Computed values

## YPtAs in P-6m2
r²SCAN results
heat of formation: -1.37 eV atom⁻¹

## Ni3Al9O16 in P1
r²SCAN results
heat of formation: -2.79 eV atom⁻¹

## ZnGa3Ge2As3Te in P-3m1
r²SCAN results
heat of formation: -0.29 eV atom⁻¹

## Ga2S3 in I41md
r²SCAN results
heat of formation: -0.79 eV atom⁻¹
expt.: Ga2S3 (Cc): formation enthalpy = -122.8 kcal/mol, or -1.065 eV/atom (298 K)

## In3AlO6 in Pna2_1
r²SCAN results
heat of formation: -2.15 eV atom⁻¹

## LiGaSiTeSe3 in P1
r2SCAN+rVV10 results
heat of formation: -0.71 eV atom⁻¹

## CaMgP8 in P-1
r2SCAN+rVV10 results
heat of formation: -0.48 eV atom⁻¹

## CuHgTeI in Pna2_1
r2SCAN+rVV10 results
heat of formation: -0.18 eV atom⁻¹

## CaRhSi in P4/nmm
r²SCAN results
heat of formation: -0.89 eV atom⁻¹

## wurtzite aluminum nitride
r²SCAN results
heat of formation: -1.63 eV atom⁻¹
expt.: formation enthalpy = -75.6 kcal/mol (single crystal, 298.15 K, oxygen combustion calorimetry)

## Ga8SnO12F4 in C2/m
rev-vdW-DF2 results
heat of formation: -2.06 eV atom⁻¹

## CaAg2CrO5 in I4/mcm
GGA-PBEsol results
heat of formation: -1.48 eV atom⁻¹